{"formula": "bare Ir(111)", "case": "surface Ir atom (bonded to 9 Ir, and to Cl of the adsorbate; 0.1 Å above the adsorbate-free surface's top heavy atom; one of 2 alike) beside intact adsorbed InCl3, coverage 0.98 per nm²", "xc": "r2SCAN ΔSCF on r2SCAN+rVV10 geometries", "remark": "its lab check passed, but had no case like this; at best metastable, as a reacted form is lower", "Ir 4f7/2 core-level binding energy relative to E_F (calibrated against one experimental peak) [eV]": 60.60, "Ir 4f7/2 chemical shift referenced to the substrate's own Ir 4f7/2 line [eV]": -0.20, "Ir 4f7/2 CLS in the initial-state approximation, relative to the substrate peak [eV]": -0.25, "Ir 4f7/2 core-level shift from the substrate line (final-state part only) [eV]": 0.05}